Computed values

Hf$_{4}$NbN$_{5}$ (I4/m) / r2SCAN / density of states within about 0.4 eV of the Fermi energy: 0.255 states/eV per atom
Mn$_{2}$Ta$_{2}$O$_{7}$ (C2/m) / PBEsol (remark: not the ground state) / atomic volume: 14.0 Å^3/atom
Co$_{2}$Pd$_{3}$Ni (P1) / PBEsol / theoretical band gap: 0.00 eV
Ga$_{6}$PAs$_{5}$ (P31m), S$_{\mathrm{As}}$ (site 2 of 2), 1 in 15 / r²SCAN+D3(BJ)-ATM (remark: doubtful) / substitution energy E$_{sub}$: 0.34 eV